(101) face of α-cristobalite (SiO₂) bearing 4.9 chlorine atoms per square nanometer, reaction Cl* + Hf(NEtMe)4 → NEtMe* + HfCl(NEtMe)3 (Hf(NEtMe)4 = tetrakis(ethylmethylamido)hafnium), 1.63 nm² slab cell, gas phase at 10 Pa
functional: transition-state theory on ωB97M-V//r2SCAN+rVV10
remark: r2SCAN+rVV10 missed its lab check on sticking probabilities; a lower path may exist
Arrhenius activation energy of the reaction from the adsorbed state (250 °C): 0.88 eV
log10 of the rate constant of the reaction from the adsorbed state in s⁻¹ (250 °C): 2.4
log10 of the reverse rate constant in s⁻¹ (250 °C): 6.8
log10 of the reaction probability per collision (250 °C): -10.1

clean (100)-oriented TiN surface, reaction [C4H9S]* + ZnEt2 → Et* + [C4H9S]ZnEt (ZnEt2 = diethylzinc) at a full inhibitor layer of butanethiol (bound by BuSH → C4H9S* + ½ H2; 5.6 per nm²), 1.78 nm² slab cell, gas phase at 10 Pa
functional: transition-state theory on r2SCAN+rVV10
remark: not checked against measurements; from a constrained structure, not a true saddle; its electronic state is in doubt; the products lie above the transition state; the reference layer relaxed to a lower form; the top may be a constrained point on the way into the layer; with estimated vibrations
Arrhenius activation energy of the reaction from the adsorbed state (250 °C): 1.74 eV
log10 of the prefactor of the reaction from the adsorbed state in s⁻¹ (250 °C): 13.3
log10 of the rate constant of the reaction from the adsorbed state in s⁻¹ (250 °C): -3.4

chlorinated monoclinic HfO₂(1̄11) slab with a terminal Cl density of 2.3 nm⁻² and a bridging Cl density of 6.9 nm⁻², reaction Cl* + Hf(OtBu)4 → OtBu* + HfCl(OtBu)3 (Hf(OtBu)4 = tetrakis(tert-butoxo)hafnium), 1.31 nm² slab cell, gas phase at 10 Pa
functional: transition-state theory on HSE06-D3(BJ)//r2SCAN+rVV10
remark: r2SCAN+rVV10 missed its lab check on sticking probabilities; a higher saddle may lie on the way; crowded by its periodic images; includes the strain of a crowded layer
Arrhenius activation energy of the reaction from the adsorbed state (250 °C): 2.49 eV
log10 of the rate constant of the reaction from the adsorbed state in s⁻¹ (250 °C): -15.3
log10 of the reverse rate constant in s⁻¹ (250 °C): -14.5
log10 of the reaction probability per collision (250 °C): -23.9

bare W(110), reaction Hf(NMe2)4 → C8H23HfN4* + H* (by C-H scission; Hf(NMe2)4 = tetrakis(dimethylamido)hafnium) at a full inhibitor layer of pentanenitrile (bound by BuCN → C5H8N* + ½ H2; 2.7 per nm²), 1.48 nm² cell, gas at 10 Pa
functional: transition-state theory on optB88-vdW//r2SCAN+rVV10
remark: not checked against measurements; with estimated vibrations
Arrhenius activation energy of the reaction from the adsorbed state (250 °C): 0.94 eV
log10 of the rate constant of the reaction from the adsorbed state in s⁻¹ (250 °C): -0.6
log10 of the reaction probability per collision (250 °C): -10.4